First-principles data

amorphous SiO2 with 4.1 OH per nm², bis(diethylamino)silane adsorbed, 1.45 nm² cell
functional: optB88-vdW//r²SCAN+rVV10
remark: not checked against measurements; one patch of a glass that a learned potential made; the reference surface relaxed to a lower form; the slab has a lower form
molecular adsorption energy (negative if bound): -1.46 eV